Within PBEsol, pyrochlore Cd2Sb2O7 is found to have a bulk elastic modulus of 169 GPa. Ba2ZrSnO6 in P4/mmm was studied in MACE-MPA-0 (machine-learned potential), where its bulk elastic modulus equals 138 GPa. Within LDA, 2H-CdI2 is found to have a bulk elastic modulus of 22 GPa. Experiment gives CdI2 (P-3m1) a bulk modulus of 18.04 GPa (CdI2 type, 298 K, isothermal, Hill average from single-crystal constants, Brillouin scattering). Within PBEsol, ordered Si0.375Ge0.625 in P-43m is found to have a bulk elastic modulus of 78 GPa. Pb2Cs2Cl5Br in Cmmm was studied in PET-OMat-S (machine-learned potential), where its bulk elastic modulus equals 21 GPa. Fe4GeSi3 in R3 was studied in MACE-MPA-0 (machine-learned potential), where its bulk elastic modulus equals 172 GPa. SiSn in Imm2 was studied in r²SCAN, where its bulk elastic modulus equals 58 GPa. ZrGe4SiN8 in C2/m was studied in PET-OMat-S (machine-learned potential), where its bulk elastic modulus equals 195 GPa. Zr2SnBaO6 in Pmm2 was studied in MACE-MPA-0 (machine-learned potential), where its bulk elastic modulus equals 132 GPa. VSiC2 in P3m1 was studied in MACE-MPA-0 (machine-learned potential), where its bulk elastic modulus equals 160 GPa. zinc-blende SnC in F-43m was studied in PBE, where its bulk elastic modulus equals 112 GPa. Within r²SCAN, ZrSiSe in P4/nmm is found to have a bulk elastic modulus of 106 GPa. Measurements on it find a bulk modulus of 80 GPa (tetragonal P4/nmm, 298 K, Birch-Murnaghan fit, B0' = 16, high-pressure synchrotron XRD).